Task: estimate the RPBE on r2SCAN geometries result for Si in solid solution in vanadium nitride (space group No. 187) (chemical potentials bounded by the elemental phases or spontaneous vacancy formation, competing compounds not considered) (remark: the same calculation in r2SCAN missed its lab check; this route is in doubt).
Answer: equilibrium activation energy Q for diffusion via V vacancies in the V-rich limit, measured from its lowest-energy site 5.92 eV, equilibrium activation energy Q for diffusion via N vacancies in the V-rich limit, measured from its lowest-energy site 4.14 eV, equilibrium activation energy Q for diffusion via V vacancies in the N-rich limit, measured from its lowest-energy site 3.97 eV and Q (V_N mechanism, equilibrium, N-rich, from the most stable site) 9.98 eV